Calculated properties

ScPtGe (space group Pnma), (001) surface, 14.8 Å film by r²SCAN+SOC (remark: doubtful) → DOS near EF (about ±0.2 eV) 0.464 states/eV per atom
ScGe (space group I41/amd), (101) surface, 7.6 Å film by DFT-HSE06 → DOS near EF (about ±0.2 eV) 0.426 states/eV per atom
ScSnTe(100) surface (space group P4/nmm), 10.1 Å thin film by MGGAC → DOS near EF (about ±0.2 eV) 0.532 states/eV per atom
MgAg2Cu (space group I-4m2), (100) surface, 5.9 Å film by DFT (LDA) → DOS near EF (about ±0.2 eV) 0.363 states/eV per atom
Ag4La5(010) surface (space group C2/m), 6.0 Å thin film by DFT-HSE06 → DOS near EF (about ±0.2 eV) 0.860 states/eV per atom
GeV7 (space group I4/mmm) by DFT-PBEsol → DOS near EF (about ±0.2 eV) 1.380 states/eV per atom, arithmetic mean of the Voigt and Reuss shear moduli 54.27 GPa, modulus of elasticity (Hill average) 149.0 GPa, second-order elastic constant C11 273.3 GPa, second-order elastic constant C12 152.2 GPa, second-order elastic constant C13 158.8 GPa
MgNbZn2(110) surface (space group P4/mmm), 4.1 Å thin film by DFT (LDA) (remark: doubtful) → DOS near EF (about ±0.2 eV) 0.675 states/eV per atom
FeN6Ti5(010) surface (space group C2/m), 8.9 Å thin film by DFT-r2SCAN (remark: not the ground state) → DOS near EF (about ±0.2 eV) 0.328 states/eV per atom, near-EF spin polarization 6.44 %, highest spin moment of any atom 3.260 μ_B
AgIn2Sc3(110) surface (space group P4/mmm), 7.1 Å thin film by DFT (LDA) (remark: doubtful) → DOS near EF (about ±0.2 eV) 0.998 states/eV per atom
CrMnO8Sb2(100) surface (space group Cmmm), 9.6 Å thin film by HSE12s (remark: not the ground state) → DOS near EF (about ±0.2 eV) 0.046 states/eV per atom, near-EF spin polarization -45.41 %, highest spin moment of any atom 3.588 μ_B
CrIrNi, thin (010)-oriented layer, approximately 8 Å thick, indexed in the ordered unit cell, with W on the outermost Cr sites by DFT-r2SCAN → DOS near EF (about ±0.2 eV) 0.716 states/eV per atom
Pd6YZn5, thin (010)-oriented layer, ~12 Å slab cut parallel to {110} of the tetragonal parent structure, with Ni occupying the outermost Pd sites by DFT-PBEsol → DOS near EF (about ±0.2 eV) 0.486 states/eV per atom
Mo8Ru (space group I4/mmm) by DFT-HSE06 → DOS near EF (about ±0.2 eV) 0.672 states/eV per atom
SrMgAg, (100) film, about 8 Å thick (on the ordered crystal's own axes), with Pt for the outermost Ag by DFT-r2SCAN (remark: doubtful) → DOS near EF (about ±0.2 eV) 0.609 states/eV per atom
HfRh3Zr2(001) surface (space group Immm), 14.9 Å thin film by DFT-PBEsol → DOS near EF (about ±0.2 eV) 0.558 states/eV per atom
Co3Ni3Pd2(11-20) surface (space group R3m), 3.8 Å thin film by DFT-r2SCAN → DOS near EF (about ±0.2 eV) 0.879 states/eV per atom, highest spin moment of any atom 2.193 μ_B
CaGa5Sc4(110) surface (space group P4/mmm), 9.5 Å thin film by r²SCAN+D3(BJ) → DOS near EF (about ±0.2 eV) 0.543 states/eV per atom
NbW(110) surface (space group Amm2), 7.8 Å thin film by DFT-HSE06 → DOS near EF (about ±0.2 eV) 0.681 states/eV per atom
Au2GaLaSn(100) surface (space group P4/nmm), 4.5 Å thin film by DFT-HSE06 → DOS near EF (about ±0.2 eV) 0.484 states/eV per atom
CuPtSc(110) surface (space group I4mm), 9.5 Å thin film by WC → DOS near EF (about ±0.2 eV) 0.575 states/eV per atom
Be4B (space group P4/nmm) by rev-vdW-DF2 → DOS near EF (about ±0.2 eV) 0.089 states/eV per atom
CZr2, thin (001)-oriented layer, thickness ≈ 9 Å by DFT-r2SCAN → DOS near EF (about ±0.2 eV) 0.538 states/eV per atom
FePt4(100) surface (space group I4/m), 9.2 Å thin film by DFT-PBEsol → DOS near EF (about ±0.2 eV) 1.201 states/eV per atom, near-EF spin polarization -1.68 %, highest spin moment of any atom 3.251 μ_B
Pd2AgSb (space group Fm-3m), (110) surface, 11.4 Å film by WC → DOS near EF (about ±0.2 eV) 0.522 states/eV per atom
Ag2BaY(110) surface (space group P4/mmm), 5.3 Å thin film by DFT-r2SCAN → DOS near EF (about ±0.2 eV) 1.049 states/eV per atom
AgIn5Mg4, thin (110)-oriented layer, around 9 angstroms thick, outermost indium swapped out for gallium by HISS → DOS near EF (about ±0.2 eV) 0.454 states/eV per atom
IrV9 (space group C2/m) by DFT-r2SCAN → DOS near EF (about ±0.2 eV) 1.115 states/eV per atom
GeNbTi(10-10) surface (space group P-62m), 17.8 Å thin film by DFT-HSE06 → DOS near EF (about ±0.2 eV) 0.356 states/eV per atom
Fe4Hf5Zn(110) surface (space group P4/mmm), 8.8 Å thin film by vdW-DF3-opt1 → DOS near EF (about ±0.2 eV) 0.925 states/eV per atom
ZrInSeS (space group R3m), (11-20) surface, 5.4 Å film by SCAN+rVV10 → DOS near EF (about ±0.2 eV) 0.307 states/eV per atom
Al4Ni5Zr (space group P4/mmm) by HISS → DOS near EF (about ±0.2 eV) 0.426 states/eV per atom
Nb2VMo (space group Fm-3m), (110) surface, 11.2 Å film by DFT (LDA) → DOS near EF (about ±0.2 eV) 1.218 states/eV per atom